Simulation summary

r2SCAN+rVV10 gives a short-circuited RuAl(110)/Hf<sub>0.5</sub>Zr<sub>0.5</sub>O<sub>2</sub>(001)/RuAl(110) capacitor with a ferroelectric Pca2_1 film (8 cation planes thick, ordered alloy, CsCl-type RuAl strained to fit the film, abrupt single-domain model, polarization counted from cubic fluorite, with 1/2 F added for each outermost cation at its top interface, polarized away from the top interface, planes counted from the interface that the polarization points away from) (remark: not checked against measurements) a layer-projected DOS at the Fermi energy, cation layer 7 of 0.0044 per eV per cation and a layer-projected DOS at the Fermi energy, cation layer 8 of 0.080 per eV per cation. rev-vdW-DF2//r2SCAN+rVV10 predicts that the etch step (*Ge)2(*GeI)GeI + HCl(g) → (*Ge)2GeICl + *GeHI (HCl breaking the Ge-Ge dimer bond) on Ge(100)-(2×1):I with one I per dimer atom (1.28 nm² cell) (remark: not checked against measurements) has an E<sub>ads</sub> = E(surface + reactant) − E(surface) − E(reactant) of -0.18 eV and an E(product) − E(separated reactants) of 0.90 eV. harmonic transition-state theory on rev-vdW-DF2 predicts that HCOOH(a) → COOH(a) + H(a) on Ru(10-15) precovered with 1.2 2,4-dimethylpentadienyl/nm² (1.69 nm² cell, dmpd: 2,4-dimethylpentadienyl) (remark: this method missed its lab check on clean surfaces' barriers; any barrier to entering the layer is left out) has a decadic logarithm of the reactive sticking coefficient at 300 °C in the absence of blocking by the layer of 0.0. r2SCAN+rVV10 on rev-vdW-DF2 geometries gives an ordered monolayer of the carboxylic acid C19H38O2 (R-COOH → RCOO* + ½ H2, R = octadecyl) on pristine NiAl(110) (4.33 molecules per nm², 1 per cell) (remark: this kind of calculation missed its lab check; such changes were mostly too negative) a work function shift ΔΦ on coating of -1.93 eV. r2SCAN predicts that OsSi in Pm-3m (remark: not checked against measurements) has a bulk ballistic conductance per unit area along [1-10] at 300 K of 0.457 ×10¹⁵ S/m². DD-r2SCAN predicts that the N<sub>O</sub>–S<sub>O</sub> complex in wurtzite zinc(II) oxide in #186 (in its lowest form at each charge) (remark: not checked against measurements) has a relaxation volume at charge +1, Fermi level at the top of the valence band of 14.6 Å³, a relaxation volume in charge state +1 with the Fermi level at the conduction band minimum of 17.1 Å³, a dE_f/dε_∥ ((001) biaxial strain, tension positive, charge state +1, E<sub>F</sub> = E<sub>VBM</sub>) of -65 meV/%, a strain derivative of the defect formation energy for uniaxial stress along [100] (tensile strain positive), charge state +1, E<sub>F</sub> at the VBM, minimum over defect orientations of -84 meV/% and a max. dE_f/dε over orientations (uniaxial stress ∥ [100], tensile ε > 0, q = +1, E<sub>F</sub> = E<sub>VBM</sub>) of 75 meV/%. harmonic transition-state theory on rev-vdW-DF2 predicts that the reaction cyclo[C(CCH3)CHCHCHCH]* → cyclo[C(CCH2)CHCHCHCH]* + H* on Co/Si-terminated CoSi2(110) (remark: this method missed its lab check on barriers) has a log10 k<sub>b</sub> (s⁻¹ per site, unit coverages) at 300 °C of 10.7. r2SCAN+rVV10 predicts that trifluoroacetylacetone (enol) adsorbed on Si(111), with one H on each top Si atom (coverage 0.87 per nm², intact) (remark: at best metastable, as a reacted form is lower in r2SCAN+rVV10) has a deformation energy of the surface of 0.00 eV, a ΔE<sub>def</sub> of the adsorbate of 0.01 eV, an interaction energy of the deformed adsorbate and surface of -0.35 eV and a dispersion component of the adsorption energy from the nonlocal correlation functional of -0.28 eV. r2SCAN gives Sr on Hf's site next to interstitial Li in monoclinic HfO2 in P21/c (charge -1, atom: Li with 5 O at 1.84 to 2.12 Å and 2 Hf at 2.43 to 2.56 Å, part of the defect) a ground-state Bader charge of Li of 0.82 e. HISS predicts that Hf<sub>Ga</sub> in zinc-blende gallium(III) phosphide (net spin 0 μB at charge +1 and 1 μB at charge 0) has a configuration-coordinate difference ΔQ between the q = +1 and q = 0 equilibrium geometries of 1.10 amu^½ Å and a maximum displacement of any atom between the q = +1 and q = 0 geometries of 0.04 Å. PBEsol on r2SCAN geometries gives Cl on O's site (2.2 Å into the monoclinic HfO2(001) from the electrode's outer plane; nearest its centre are Cl at 0.0 Å, Ti at 2.4 Å and Hf at 2.4 Å) in a stack of m-phase HfO<sub>2</sub>(001) contacted on both sides by Ti<sub>3</sub>AlC(001) (remark: atoms' shifts narrowly missed their lab check; one small model of the interface; the stack's own moments are left out) an initial-state Hf 4f BE with the defect minus that without it, for one atom 3.0 Å from the defect center of -0.01 eV, an initial-state O 1s BE with the defect minus that without it, for one atom 3.0 Å from the defect center of -0.01 eV, an initial-state Al 2p BE with the defect minus that without it, for one atom 3.2 Å from the defect center of 0.03 eV, an initial-state Al 2p BE with the defect minus that without it, for one atom 3.3 Å from the defect center of 0.02 eV, an initial-state Hf 4f BE with the defect minus that without it, for one atom 3.4 Å from the defect center of 0.01 eV and an initial-state O 1s BE with the defect minus that without it, for one atom 3.5 Å from the defect center of 0.07 eV. r2SCAN gives an In atom (bonded to 5 O; 3.74 Å from the defect) at an O vacancy holding one H (charge +1; as H on metal; the missing O was bonded to 3 In and 1 Ga; nearest metals In at 2.1 Å, In at 2.3 Å, In at 2.3 Å, Ga at 2.4 Å and Ga at 3.7 Å) in amorphous In-Ga-Zn oxide (In:Ga:Zn = 3:2:1) (remark: not checked against measurements; a learned potential made the glass; without the cell's charged background, about 0.2 eV higher per unit of positive charge; with the core hole its sign may differ) an initial-state In 1s core-level binding energy shift relative to the In average in the defect-free film of -0.13 eV and an In 1s binding energy shift without final-state effects, relative to the same atom in the absence of the defect of -0.02 eV. transition-state theory with Eckart tunneling on CCSD(T)//ωB97X-D3(BJ) gives the ligand redistribution SiF<sub>4</sub>(g) + SiH<sub>2</sub>Cl<sub>2</sub>(g) → SiHF<sub>3</sub>(g) + SiHCl<sub>2</sub>F(g) (remark: not checked against measurements) a log₁₀ of the rate coefficient in cm³ molecule⁻¹ s⁻¹ at 100 °C in the high-pressure limit of -40.3, a log₁₀ of the rate coefficient in cm³ molecule⁻¹ s⁻¹ at 200 °C in the high-pressure limit of -34.7, a log₁₀ of the rate coefficient in cm³ molecule⁻¹ s⁻¹ at 300 °C in the high-pressure limit of -31.1 and a log₁₀ of the rate coefficient in cm³ molecule⁻¹ s⁻¹ at 400 °C in the high-pressure limit of -28.5. r2SCAN predicts that an O atom (neighbours Ga at 1.88 Å (which has 4 O), Ga at 1.88 Å (4 O), Zn at 2.04 Å (3 O); 3.13 Å from the defect) at an O vacancy with one H 2.4 Å away (charge -1; as H on metal; the missing O was bonded to 1 Ga and 3 Zn; the metals nearest to the vacant site are Zn at 1.6 Å, Ga at 1.8 Å, Zn at 2.0 Å, Zn at 2.5 Å and Zn at 3.5 Å) in amorphous Ga-Zn oxide (Ga:Zn = 1:2) (remark: such values missed their lab check; a learned potential made the glass; metals trap two of the electrons, and in HSE06 such forms are almost never as stable as charge +1) has a NQCC C_Q for ¹⁷O of 4.59 MHz and a quadrupolar asymmetry parameter η<sub>Q</sub> of 0.60. PBEsol predicts that the band of the O-H stretch of hydrogen-bonded OH bonded to Al and Si (one mode per cell) at the reacting site after the step O-SiMe3* + AlMe3 → O-AlMe2* + SiMe4 (earlier: SiMe3(NMe2) binds at O-H and loses NMe2 as HNMe2) on low-cristobalite SiO<sub>2</sub>(101) (single-silanol coverage: 4.9 nm⁻²) (1.6 nm² cell) (remark: not checked against measurements; the product may have lower forms) has an IR intensity per cell with the field normal to the surface of 1.1 km/mol. r2SCAN on HSE06 geometries gives Rh<sub>Si</sub> in 3C-silicon carbide (3C polytype, charge 0, spin 1/2, about C3v symmetry, nucleus: C with 4 Si at 1.88 to 1.89 Å, 4.76 Å from the atom with the most spin, mean of 3 alike) (remark: in a test radical the isotropic part was over 25% off the all-electron value) a ¹³C isotropic hyperfine parameter a<sub>iso</sub> of 13.5 MHz and a dipolar part of the ¹³C hyperfine interaction, (A∥ − A<sub>iso</sub>)/2 of 1.57 MHz.